MS-PBEl gives MgTiRu₂ (space group P4/mmm) a volume of 14.8 Å³/atom.